Computed values

With HSE06 on r²SCAN geometries, we obtain for an O atom (bonded to 2 In and 1 Ga at 1.82 to 2.08 Å) in In-Ga-O in the amorphous phase (In:Ga at. ratio 2:1) (defect-free, quenched sample 8) (remark: such values missed their lab check; a learned potential made the glass) a ¹⁷O NMR quadrupolar coupling parameter C_Q of 6.06 MHz.
Calculations on an O atom (bonded to 1 In and 3 Zn; 3.49 Å from the defect) (the higher in coupling of 2 such) at an O vacancy with one H 3.7 Å away (charge -1; as H on metal; the missing O was bonded to 2 In and 2 Zn; the metals nearest to the vacant site are Zn at 1.8 Å, In at 2.0 Å, Zn at 2.3 Å, In at 2.7 Å and In at 3.4 Å) in amorphous multicomponent oxide with In, Ga and Zn cations in a mole ratio of 5:1:6 with HSE06 on r²SCAN geometries (remark: such values missed their lab check; a learned potential made the glass; it may ionize in a larger cell; metals trap two of the electrons, and in HSE06 such forms are almost never as stable as charge +1) yield a ¹⁷O NMR quadrupolar coupling parameter C_Q of 3.18 MHz.
Calculations on an O atom (bonded to 1 In and 2 Ga; 3.83 Å from the defect) (the lower in coupling of 2 such) at interstitial H (charge +1; as a hydroxyl; nearest metals Ga at 2.5 Å, In at 2.6 Å, In at 2.6 Å, In at 2.8 Å and Zn at 3.2 Å) in amorphous In-Ga-Zn oxide (In:Ga:Zn = 2:3:1) with LAK on r²SCAN geometries (remark: such values missed their lab check; a learned potential made the glass; includes a lasting rearrangement of the glass) yield a ¹⁷O NMR quadrupolar coupling parameter C_Q of 4.24 MHz.
Calculations on an O atom (bonded to 1 Ga and 2 Zn; 3.24 Å from the defect) at an O vacancy holding two H (charge +2; as one H on metal and a hydroxyl; the missing O was bonded to 2 Ga and 1 Zn; nearest metals Zn at 1.7 Å, Ga at 1.8 Å, Ga at 3.0 Å, Ga at 3.1 Å and Ga at 3.6 Å) in Ga-Zn-O in the amorphous phase (Ga:Zn at. ratio 1:1) with r2SCAN (remark: such values missed their lab check; a learned potential made the glass; includes a lasting rearrangement of the glass) yield a ¹⁷O NMR quadrupolar coupling parameter C_Q of -3.58 MHz and an electric field gradient asymmetry parameter of 0.88.
Calculations on an O atom (neighbours Ga at 1.85 Å (which has 4 O), Ga at 1.94 Å (4 O), Ga at 2.05 Å (5 O); H at 2.25 Å; 2.25 Å from the defect) at interstitial H (charge -1; as H on metal; nearest metals Zn at 1.6 Å, Ga at 1.8 Å, Ga at 2.7 Å, Ga at 2.8 Å and Ga at 2.8 Å) in amorphous Ga-Zn oxide (Ga:Zn = 5:1) with HSE06 on r²SCAN geometries (remark: such values missed their lab check; a learned potential made the glass; usually not the lowest form at this charge) yield a ¹⁷O NMR quadrupolar coupling parameter C_Q of 6.31 MHz and an electric field gradient asymmetry parameter of 0.18.
Calculations on an O atom (bonded to 3 Ga; 3.24 Å from the defect) at interstitial H (charge +1; as a hydroxyl; nearest metals Ga at 2.4 Å, Zn at 2.5 Å, Ga at 3.1 Å, Ga at 3.2 Å and Ga at 3.3 Å) in amorphous multicomponent oxide with In, Ga and Zn cations in a mole ratio of 1:4:1 with LAK on r²SCAN geometries (remark: such values missed their lab check; a learned potential made the glass; includes a lasting rearrangement of the glass) yield a ¹⁷O NMR quadrupolar coupling parameter C_Q of 5.99 MHz.
With r2SCAN, we obtain for an O atom (bonded to 4 Zn at 1.96 to 2.08 Å) in In-Zn-O in the amorphous phase (In:Zn at. ratio 1:5) (defect-free, quenched sample 3) (remark: such values missed their lab check; a learned potential made the glass) a ¹⁷O NMR quadrupolar coupling parameter C_Q of -3.23 MHz and an electric field gradient asymmetry parameter of 0.72.
Calculations on an O atom (bonded to 2 In and 1 Ga; 3.95 Å from the defect) at interstitial H (charge +1; as a hydroxyl; nearest metals Zn at 2.4 Å, Zn at 2.5 Å, In at 2.5 Å, Ga at 2.7 Å and In at 2.7 Å) in amorphous multicomponent oxide with In, Ga and Zn cations in a mole ratio of 2:1:3 with LAK on r²SCAN geometries (remark: such values missed their lab check; a learned potential made the glass; includes a lasting rearrangement of the glass) yield a ¹⁷O NMR quadrupolar coupling parameter C_Q of 3.93 MHz.